When MgFBr [P6<sub>3</sub>/mmc, #194] (+2.4% uniaxial strain along [1-100]) is calculated with CHGNet 0.3.0 (machine-learned potential), the strain energy is 0.331 meV/atom and the σ (uniaxial, tension positive) is 0.186 GPa.
When rh-In<sub>2</sub>O<sub>3</sub> (-2.4% biaxial strain in the (0001) plane, other dimensions held) is calculated with DFT (PBEsol), the strain energy is 22.02 meV/atom and the average in-plane stress (tensile positive) is -11.65 GPa.
When Zn2STe [P3m1] (-2.25% uniaxial strain along [1-100], other dimensions held) is calculated with Stillinger-Weber (force field), the strain energy is 7.293 meV/atom and the σ (uniaxial, tension positive) is -4.449 GPa.
When Ti<sub>2</sub>W<sub>5</sub> [Fmmm, #69] (-1% uniaxial strain along [100]) is calculated with EAM (force field), the strain energy is 1.486 meV/atom and the σ (uniaxial, tension positive) is -2.902 GPa.
We ran PET-OMat-S (machine-learned potential) on FePtGe<sub>2</sub> [P2<sub>1</sub>, #4] (+1.2% biaxial strain in the (001) plane) and found that its strain energy is 1.051 meV/atom and its average in-plane stress (tensile positive) is 0.875 GPa.
When AgCuS [Pnma, #62] (+1.5% uniaxial strain along [010], other dimensions held) is calculated with PET-OMAD-S+D3(BJ) (machine-learned potential) (remark: doubtful: it relaxed to a cell whose proportions differ from the given one's by over 8%), the strain energy is 1.792 meV/atom and the σ (uniaxial, tension positive) is 2.415 GPa.
When HfZrCN [P3m1, #156] (+1.2% uniaxial strain along [1-100]) is calculated with PET-OMat-S (machine-learned potential), the strain energy is 2.195 meV/atom and the σ (uniaxial, tension positive) is 4.627 GPa.
We ran DFT (r2SCAN) on α-CaF<sub>2</sub> (-3% biaxial strain in the (001) plane) (remark: doubtful: it includes the strain energy of another functional's geometry) and found that its strain energy is 16.62 meV/atom.
We ran DFT (PBEsol) on LiI [Fm-3m] (-1% biaxial strain in the (001) plane) and found that its strain energy is 0.898 meV/atom and its average in-plane stress (tensile positive) is -0.515 GPa.
When Sn<sub>3</sub>GeO<sub>8</sub> [C2/m, #12] (-3% uniaxial strain along [100]) is calculated with MACE-MPA-0 (machine-learned potential), the strain energy is 4.515 meV/atom and the σ (uniaxial, tension positive) is -3.991 GPa.
When Zn<sub>2</sub>HfSnO<sub>6</sub> [R3, #146] (+4.5% shear strain between [0001] and [11-20]) is calculated with SevenNet-l3i5 (machine-learned potential), the strain energy is 4.945 meV/atom and the tangential stress is 2.993 GPa.
When InGaZnO<sub>4</sub> [R3m, #160] (-1.2% uniaxial strain along [0001]) is calculated with BLYP, the strain energy is 0.899 meV/atom and the σ (uniaxial, tension positive) is -1.877 GPa.
When Ge<sub>2</sub>SiN<sub>4</sub> [P2<sub>1</sub>/m, #11] (+2% uniaxial strain along [100]) is calculated with SevenNet-l3i5 (machine-learned potential), the strain energy is 3.066 meV/atom and the σ (uniaxial, tension positive) is 4.189 GPa.
When ferroelectric CsH<sub>2</sub>PO<sub>4</sub> (-2.4% biaxial strain in the (001) plane) is calculated with PBE+D3(BJ), the strain energy is 3.505 meV/atom and the average in-plane stress (tensile positive) is -1.637 GPa.
We ran PET-OMat-S (machine-learned potential) on Co2P [Pnma] (+1.2% biaxial strain in the (100) plane) and found that its strain energy is 2.817 meV/atom and its average in-plane stress (tensile positive) is 3.360 GPa.
When Pb<sub>4</sub>SnSe<sub>5</sub> [I4/mmm, #139] (+1.6% biaxial strain in the (001) plane) is calculated with DFT (r2SCAN), the strain energy is 5.956 meV/atom and the average in-plane stress (tensile positive) is 2.006 GPa.